Computed values

Sn on Zn's site with added H near the interface of amorphous Al2O3 on amorphous InGaZn4O7, 6.8 Å into the amorphous InGaZn4O7 from interface 1 by HSE06 (remark: one site in one model; not checked against measurements) → H binding energy relative to interstitial H 6.9 Å into a-InGaZn4O7, positive if bound, EF at the VBM of a-InGaZn4O7 -0.66 eV, EB, positive when bound, relative to interstitial H 6.9 Å deep in amorphous InGaZn4O7, EF at the centre of the amorphous InGaZn4O7 gap -0.66 eV, binding energy (positive if bound) relative to interstitial H 6.9 Å into the amorphous InGaZn4O7, Fermi level at the CBM of amorphous InGaZn4O7 -0.50 eV